Simulation summary

- α-cristobalite SiO2(101) with a single-silanol density of 4.9 nm⁻², reaction O-AlMeCl* + H2 → O-AlHCl* + CH4 (co-reactant's ligand exchange; following O-H* + AlMe2Cl → O-AlMeCl* + CH4; the grafted Al is bonded to one O and one OH of the surface), 1.63 nm² supercell: HSE06-D3(BJ)//r2SCAN+rVV10 (remark: not checked against measurements) reactant adsorption energy (negative if bound) -0.09 eV, reaction energy after byproduct desorption, relative to the separated reactants -0.18 eV, energy change on going from infinitely separated reactants to surface-bound products, before any desorb -0.37 eV, energy required to desorb the gaseous product 0.19 eV